Simulation summary

According to GGA-PBEsol, PbCuSe$_2$ [P4/mmm, tetragonal] has a formation energy from the elements of -0.06 eV atom⁻¹.
At the GGA-PBEsol level, Cs$_3$BrI$_2$ [I4/mmm, tetragonal] shows a formation energy from the elements of -1.76 eV atom⁻¹.
At the LDA level, GaBSb$_2$ [P$\bar{6}$m2, hexagonal] shows a formation energy from the elements of 0.80 eV atom⁻¹.
According to PET-OMat-S+D3(BJ) (machine-learned potential), PbSnBr$_6$ [R3, rhombohedral] has a formation energy from the elements of -1.04 eV atom⁻¹.
According to rev-vdW-DF2, GaGe$_2$SbSe$_5$ [P3m1, trigonal] has a formation energy from the elements of -0.30 eV atom⁻¹.
At the GGA-PBE level, ScGaSi$_2$O$_7$ [C2, monoclinic] shows a formation energy from the elements of -2.66 eV atom⁻¹.
According to GGA-PBE, Mn$_2$NiGaAl$_4$ [Pmmm, orthorhombic] has a formation energy from the elements of -0.24 eV atom⁻¹.
At the r²SCAN level, InGa$_2$AlSb$_4$ [Pmm2, orthorhombic] shows a formation energy from the elements of -0.23 eV atom⁻¹.
At the RPBE level, MnFeCo$_2$Ni$_4$ [Pmm2, orthorhombic] (remark: doubtful: it includes the strain energy of another functional's geometry) shows a formation energy from the elements of -0.07 eV atom⁻¹.
According to GGA-PBE, thortveitite-type indium disilicate (remark: doubtful: it includes the strain energy of another functional's geometry) has a formation energy from the elements of -2.20 eV atom⁻¹.
At the GGA-PBEsol level, MnCoPt [I4mm] shows a formation energy from the elements of -0.02 eV atom⁻¹.
According to PBE+U, Li4Cr3FeO8 [C2] has a formation energy from the elements of -2.30 eV atom⁻¹.